Calculated properties

Formula  Space group  System  Functional  Work function Φ [eV]
AlSc3O  Cmcm  (130) slab, terminated by Al over 3 Sc  DFT (r2SCAN)  3.22